{"formula": "NH2/NH-terminated amorphous Si3N4 (4.3 NH2/nm², 4.3 NH/nm²)", "case": "reaction N-H* + Mo(cht)(CO)3 → N-Mo(CO)3(cht·H)* (Mo(cht)(CO)3 = tricarbonyl(cycloheptatriene)molybdenum), 1.16 nm² cell, gas at 10 Pa", "xc": "transition-state theory on HSE06-D3(BJ)//r²SCAN+rVV10", "remark": "r2SCAN+rVV10 missed its lab check on sticking probabilities; a higher saddle may lie on the way; a lower path may exist; its edge-sharing tetrahedra may be unusually reactive; one patch of a glass that a learned potential made; the product can fall back, so it assumes a further step that takes 1 s; the slab has a lower form; with estimated vibrations", "log10 of the net rate per site in s⁻¹ at 150 °C, ignoring competing reactions": -17.3, "log10 of the net rate per site in s⁻¹ at 250 °C, ignoring competing reactions": -16.8, "log10 of the net rate per site in s⁻¹ at 350 °C, ignoring competing reactions": -16.5, "log10 of the net rate per site in s⁻¹ at 450 °C, ignoring competing reactions": -16.2}
{"formula": "amorphous HfO2 with 6.7 OH per nm²", "case": "reaction [C4H10O3P]H* + MoCl5 → [C4H10O3P]MoCl4* + HCl at a full inhibitor layer of butylphosphonic acid (bound by BuPO3H2 + OH* → PC4H10O3* + H2O; 3.3 per nm²), 1.19 nm² cell, gas at 10 Pa", "xc": "transition-state theory on rev-vdW-DF2//r²SCAN+rVV10", "remark": "not checked against measurements; an unconfirmed saddle; one patch of a glass that a learned potential made; the separated products may be too high; with estimated vibrations", "log10 of the net rate per site in s⁻¹ at 250 °C, ignoring competing reactions": -4.3, "log10 of the net rate per site in s⁻¹ at 400 °C, ignoring competing reactions": -3.4, "log10 of the net rate per site in s⁻¹ at 550 °C, ignoring competing reactions": -2.9}
{"formula": "amorphous SiO2 with 4.1 OH per nm²", "case": "reaction [C4H9O3P]H* + MoOCl4 → [C4H9O3P]MoOCl3* + HCl at a full inhibitor layer of butylphosphonic acid (bound by BuPO3H2 + OH* → PC4H10O3* + H2O; 3.4 per nm²), less one molecule per cell,, 1.45 nm² cell, gas at 10 Pa", "xc": "transition-state theory on HSE06-D3(BJ)//r²SCAN+rVV10", "remark": "not checked against measurements; a chelated product may be lower; from a constrained structure, not a true saddle; one patch of a glass that a learned potential made; the products lie above the transition state; the slab has a lower form; with estimated vibrations", "log10 of the net rate per site in s⁻¹ at 250 °C, ignoring competing reactions": -4.4, "log10 of the net rate per site in s⁻¹ at 400 °C, ignoring competing reactions": -2.1, "log10 of the net rate per site in s⁻¹ at 550 °C, ignoring competing reactions": -1.3}
{"formula": "a-Ta2O5 with an OH site density of 4.7 sites/nm²", "case": "reaction O-H* + Ru(EtCp)2 → O-Ru(EtCp)* + EtCpH (Ru(EtCp)2 = bis(ethylcyclopentadienyl)ruthenium) at a full inhibitor layer of (dimethylamino)trimethylsilane (bound by SiMe3(NMe2) + H* → SiC3H9* + C2H7N; 3.9 per nm²), less one molecule per cell,, 1.27 nm² cell, gas at 10 Pa", "xc": "transition-state theory on r²SCAN+rVV10", "remark": "not checked against measurements; crowded by its periodic images; one patch of a glass that a learned potential made; the slab has a lower form; with estimated vibrations", "log10 of the net rate per site in s⁻¹ at 150 °C, ignoring competing reactions": -25.0, "log10 of the net rate per site in s⁻¹ at 250 °C, ignoring competing reactions": -20.6, "log10 of the net rate per site in s⁻¹ at 350 °C, ignoring competing reactions": -17.7}